First-principles data

r2SCAN+D3(BJ) run on ZrSnTe4 (Cmc21, orthorhombic), uniaxial strain ε = +2.25% along [010] finished: E(ε) − E(0) = 1.047 meV atom⁻¹, axial stress under uniaxial loading (tensile positive) = 0.473 GPa
Stillinger-Weber (force field) run on 6H-zinc monosulfide (P63mc, hexagonal), +2% biaxial strain parallel to (10-10), zero out-of-plane strain finished: E(ε) − E(0) = 7.572 meV atom⁻¹, average in-plane normal stress (+ tensile, − compressive) = 2.946 GPa